Calculated properties

Compound	Space group	System	Theory	Remark	Ionization potential (IP) [eV]
(110)-oriented N₄SiSnZn₂ surface	Pmn2₁	8.4 Å slab	r2SCAN+D3(BJ)-ATM	-	4.83
SrThBr6	-	S substituting for Br (next to 2 Th) in a sheet, 1 in 24	PBEsol	doubtful	6.59
(001)-oriented O₅Sc₄ surface	I4/m	4.3 Å slab	r2SCAN	-	2.70
(010)-oriented Ba₂HfOS₃ surface	Immm	12.4 Å slab	TM	-	4.21
(112̄0)-oriented hexagonal perovskite barium nickel trioxide surface	-	11.2 Å slab	r2SCAN	-	5.03
Ca₂O₆PbSn	-	thin (010)-oriented layer, thickness ≈ 12 Å, indices referred to the ordered cell, S substituted for the outermost O	HSE06	-	7.39
(100)-oriented zinc tantalate surface	Imm2	5.6 Å slab	HSE06	-	7.87
MnSe2O5	C2/c	(001) surface, 12.7 Å film	r2SCAN+rVV10	-	5.28